DFT results

formula & symmetry & case & functional & remark & result & experiment \\
\hline
monoclinic In1 N4 Sc3 & C2/m & - & DFT (PBEsol) & - & hole mass (harmonic mean over directions) 0.592 m_e & - \\
rhombohedral Al2 La1 S6 Y1 & R32 & +2.4% biaxial strain in the (0001) plane, other dimensions held & CHGNet 0.3.0 (machine-learned potential) & - & energy relative to the unstrained cell 12.35 meV/atom; mean in-plane stress, positive in tension 4.072 GPa & - \\
orthorhombic Ag1 Cu1 S1 & Pnma & +1.5% uniaxial strain along [010], other dimensions held & DFT (PBE) & - & hole mass (harmonic mean over directions) 0.545 m_e; energy relative to the unstrained cell 1.352 meV/atom; uniaxial stress, positive in tension 1.720 GPa & - \\
tetragonal Br1 La1 S4 Sc2 & P4/mmm & +1.5% shear strain between [001] and [100] & DFT (PBEsol) & doubtful & mean electronic relative permittivity 6.165; long-wavelength refractive index (mean over directions) 2.483 & - \\
PdTeSe & C2/m & - & DFT (PBE) & - & lattice constant a 12.00 Å; lattice constant b 3.953 Å; lattice constant c 6.863 Å; density 7.606 g/cm³; mean distance to the nearest neighbour 2.609 Å; β of the conventional cell 122.9 ° & - \\
trigonal C2 Mo1 Si1 & P3m1 & at 4 GPa & PET-MAD-S 1.6 (machine-learned potential) & - & volume 11.3 Å³/atom & - \\
rhombohedral C1 S1 Sc2 & R3m & - & PET-MAD-S 1.6 (machine-learned potential) & - & elastic constant C44 9.86 GPa & - \\
Mo1 S4 W1 & - & 2D sheet & DFT (PBEsol) & - & work function 5.67 eV & - \\
cubic Ag1 Cs2 F6 Sc1 & Fm-3m & on the lattice of Cs2AgGaF6 & DFT (PBEsol) & - & bulk modulus 67 GPa & - \\
orthorhombic Br1 N1 Nb1 & Pmn2_1 & +1% uniaxial strain along [100] & r²SCAN+D3(BJ) & - & lattice constant a 3.273 Å; lattice constant b 7.941 Å; lattice constant c 4.940 Å; density 4.832 g/cm³; mean distance to the nearest neighbour 2.131 Å; shortest distance from N to its first shell of neighbours 1.865 Å & - \\
orthorhombic B8 N7 Sb1 & Fmm2 & - & PET-MAD-S 1.6 (machine-learned potential) & doubtful: it includes the strain energy of another functional's geometry & formation energy -0.42 eV/atom & - \\
Cl1 Co1 I1 & - & 2D sheet & hybrid DFT (HSE06) & - & largest spin moment on one atom 2.583 μB & - \\
3R-InSe & - & - & PBE+D3(BJ) & - & theoretical smallest direct gap 0.286 eV & smallest direct gap 1.35 eV (rhombohedral) \\
orthorhombic As2 Ba2 Ca1 & Cmc2_1 & +2.4% biaxial strain in the (001) plane & PBE+D3 & - & mean electron effective mass 0.36 m_e & - \\
NaCl-type TlBr & - & - & GW (G0W0 from PBE) & - & theoretical smallest direct gap 3.578 eV & TlBr (CsCl structure, Pm-3m): smallest direct gap 3.02 eV (4.2 K, X6+ to X6-) \\
orthorhombic Ag4 Co1 Fe3 Pt4 & Pmm2 & - & PET-OMat-S (machine-learned potential) & - & volume 15.2 Å³/atom & - \\